Q: What does GW (G0W0@HSE06) give for NaGeSb (space group P6₃mc)?
A: The computed lowest direct bandgap is 1.171 eV.